r²SCAN run on SrCu2O3 (Cmmm), -1.2% biaxial strain in the (010) plane finished: first-shell Sr bond distance (max.) = 2.635 Å, strain component in the direction normal to (010) = 0.762 %